DFT results

- Cu3VSe2S2 (Cmm2): SCAN (remark: doubtful: it includes the strain energy of another functional's geometry) energy of mixing from Cu3VSe4 and Cu3VS4 in the P-43m structure -2.44 meV/atom